First-principles data

PET-OMAD-S (machine-learned potential) run on V12CdHgGe2 (Fm-3) finished: formation energy = -0.07 eV per atom
DFT (PBEsol) run on LaAl3, (0001)-oriented film, about 9 Å thick, with In for the outermost Al finished: mean distance to the closest neighbouring atom = 2.947 angstrom, geometric thickness (center to center of the outermost atoms) = 7.276 angstrom, nearest-neighbor distance between a substituted site and the rest of the film = 3.014 angstrom
RPBE run on monoclinic YInGa4Al2N8 (Cm) finished: calculated electronic band gap = 1.76 eV
DFT (PBEsol) run on orthorhombic SnSi2Ge3 (010) surface (Imm2), 18.2 Å film, hydrogen-capped finished: excess energy per unit surface area vs. the bulk and free H2 molecules = 0.273 J m-2